First-principles data

1. PtCl2(CO)2 + AlH(CH3)2 → PtHCl(CO)2 + Al(CH3)2Cl (gas-phase ligand exchange): ωB97X-D3(BJ) r_Pt–H (new bond in product 1) 1.58 Å, Mayer bond order (MBO) of the newly formed Pt–H bond in the first product 0.85, Hirshfeld stockholder charge on the first product's platinum atom 0.22 e, Al–Cl internuclear separation for the new bond in the second-listed product 2.11 Å, Mayer bond order of the second product's new aluminum–chlorine bond 1.14, Hirshfeld charge of the aluminum atom in the second product 0.58 e
2. PtCl2(CO)2 + BH3 → PtHCl(CO)2 + BH2Cl (gas-phase ligand exchange): ωB97X-D3(BJ) r_Pt–H (new bond in product 1) 1.58 Å, Mayer bond order (MBO) of the newly formed Pt–H bond in the first product 0.85, Hirshfeld stockholder charge on the first product's platinum atom 0.22 e